Simulation summary

We ran DFT (r2SCAN) on the Cl(Te) defect (site 2 of 2) in LaY₂In₃Te₆ [#12] (1 in 18) and found that its computed largest energy gap near the Fermi level is 0.556 eV and its computed energy gap between occupied and unoccupied states is 0.000 eV.